Calculated properties

1. c-Si, Pt_i: r²SCAN with HSE06 band edges (remark: a lower state may be missing; a further charge may be stable) sole stable charge state 0.00 e
2. 4H-SiC, Zr_Si, site 2a, first coordination shell 4 × C, average site–C distance 1.88 Å: HSE06 hybrid DFT sole stable charge state 0.00 e
3. zinc-blende BAs, In_B: r²SCAN with HSE06 band edges sole stable charge state 0.00 e
4. α-Ge, Pt_i: HSE06 hybrid DFT (remark: a lower state may be missing; a further charge may be stable; this method missed its lab check) sole stable charge state 0.00 e